First-principles data

Sc4AsS2 (P21/m)
functional: DFT-r2SCAN
lattice parameter a: 3.693 Å
lattice parameter b: 12.15 Å
cell parameter along the c axis: 6.266 Å